Computed values

When triclinic Mo$_{2}$RuSc$_{17}$SbO$_{36}$ (space group P1, triclinic) is calculated with DFT (r2SCAN), the bulk modulus is 183 GPa.

We ran r2SCAN+rVV10 on rhombohedral Y$_{2}$CaTe$_{4}$ (space group R$\bar{3}$m, rhombohedral) and found that its bulk modulus is 29 GPa.